Simulation summary

compound  system  theory  remark  result
TiN(100) (clean surface)  reaction [C2H5O]* + Ru(PhEt)(Et-chd) → [C2H5O]Ru(PhEt)* + Et-chd (Ru(PhEt)(Et-chd) = (1-ethyl-1,4-cyclohexadiene)(ethylbenzene)ruthenium) at a full inhibitor layer of ethanol (bound by EtOH → C2H5O* + ½ H2; 6.7 per nm²), less one molecule per cell,, 1.78 nm² cell, gas at 10 Pa  transition-state theory on rev-vdW-DF2//r2SCAN+rVV10  not checked against measurements; from a constrained structure, not a true saddle; its electronic state is in doubt; with estimated vibrations  Arrhenius parameter E<sub>a</sub> for the rate constant from the adsorbed state at 250 °C 4.25 eV; decadic logarithm of the rate coefficient in s⁻¹ for reaction out of the adsorbed state at 250 °C -27.0
amorphous Si<sub>3</sub>N<sub>4</sub> with surface densities of 4.3 NH<sub>2</sub> and 4.3 NH per nm²  reaction [C2H2N3]* + HfCl4 → Cl* + [C2H2N3]HfCl3 at a full inhibitor layer of 1,2,4-triazole (bound by triazole + NH2* → C2H2N3* + NH3; 3.4 per nm²), less one molecule per cell,, 1.16 nm² cell, gas at 10 Pa  transition-state theory on HSE06-D3(BJ)//r2SCAN+rVV10  not checked against measurements; from a constrained structure, not a true saddle; its edge-sharing tetrahedra may be unusually reactive; one patch of a glass that a learned potential made; the slab has a lower form; with estimated vibrations  Arrhenius parameter E<sub>a</sub> for the rate constant from the adsorbed state at 250 °C 2.17 eV; decadic logarithm of the rate coefficient in s⁻¹ for reaction out of the adsorbed state at 250 °C -7.8; log10 of the reverse rate constant in s⁻¹ at 250 °C 4.8; log10 of the reaction probability per surface collision at 250 °C -4.7